First-principles data

- HgCN2 (P21/c): CAM-B3LYP theoretical smallest direct gap 6.535 eV